DFT-r2SCAN gives YHfZr2N4 (Cmmm) a shear modulus of 164 GPa and a Young's modulus of 401 GPa.

DFT-r2SCAN predicts that monoclinic IrLaO4 (P21/c, no. 14) has a shear modulus of 35 GPa and a Young's modulus of 96 GPa.

r²SCAN+U+rVV10 gives perovskite thulium orthochromite a shear modulus of 112 GPa and a Young's modulus of 287 GPa.

DFT-r2SCAN gives triclinic Ta12Bi3AgO36 (P1, no. 1) a shear modulus of 71 GPa and a Young's modulus of 169 GPa.

r²SCAN+rVV10 gives tetragonal Hf2Ge (I4/mcm, no. 140) a shear modulus of 105 GPa and a Young's modulus of 254 GPa.

DFT-r2SCAN predicts that orthorhombic V3Tm2Ge4 (Pnma, no. 62) has a shear modulus of 83 GPa and a Young's modulus of 197 GPa.

r²SCAN+rVV10 predicts that hexagonal AlNbB4 (P6/mmm, no. 191) has a shear modulus of 189 GPa and a Young's modulus of 447 GPa.

DFT-r2SCAN predicts that triclinic V6NbBiSr4O22 (P1, no. 1) has a shear modulus of 35 GPa and a Young's modulus of 91 GPa.

DFT-r2SCAN gives Gd8BiAl7O24 (P-1) a shear modulus of 87 GPa and a Young's modulus of 226 GPa.

DFT-PBEsol gives pyrochlore Ir2La2O7 a shear modulus of 66 GPa and a Young's modulus of 179 GPa.

DFT-r2SCAN predicts that triclinic V2Ti3Cr3Li4O16 (P1, no. 1) has a shear modulus of 75 GPa and a Young's modulus of 190 GPa.

DFT-r2SCAN gives hexagonal Co12Sc2Ge7 (P-6, no. 174) a shear modulus of 61 GPa and a Young's modulus of 160 GPa.

DFT-r2SCAN predicts that triclinic WNb8Lu7C16 (P-1, no. 2) has a shear modulus of 181 GPa and a Young's modulus of 431 GPa.

r²SCAN+rVV10 gives rhombohedral InBi3Se6 (R3m, no. 160) a shear modulus of 16 GPa and a Young's modulus of 41 GPa.

DFT-r2SCAN gives orthorhombic Pd3Cs2Se4 (Fmmm, no. 69) a shear modulus of 9 GPa and a Young's modulus of 24 GPa.

DFT-r2SCAN predicts that cubic Al3Sc2Gd3O12 (Ia-3d, no. 230) has a shear modulus of 90 GPa and a Young's modulus of 229 GPa.

DFT-r2SCAN gives CaSnGeO5 (P-1) a shear modulus of 56 GPa and a Young's modulus of 145 GPa.

DFT-PBEsol gives Sc2GaTe (Cmcm) a shear modulus of 45 GPa and a Young's modulus of 112 GPa.

DFT-r2SCAN predicts that cubic strontium hexaboride (Pm-3m, no. 221) has a shear modulus of 120 GPa and a Young's modulus of 285 GPa.

DFT-r2SCAN gives orthorhombic Nb15LiN16 (Fmm2, no. 42) a shear modulus of 193 GPa and a Young's modulus of 481 GPa.

r²SCAN+U+rVV10 gives tetragonal MgAg2O4 (I41/amd, no. 141) a shear modulus of 28 GPa and a Young's modulus of 76 GPa.

DFT-r2SCAN predicts that tetragonal SnAc2Te (P4/mmm, no. 123) has a shear modulus of 25.4 GPa and a Young's modulus of 64.9 GPa.

DFT-r2SCAN gives Lu3Ni2Ga4 (Pnma) a shear modulus of 54 GPa and a Young's modulus of 139 GPa.

r²SCAN+rVV10 gives Mg2ZnS3 (Cc) a shear modulus of 24 GPa and a Young's modulus of 64 GPa.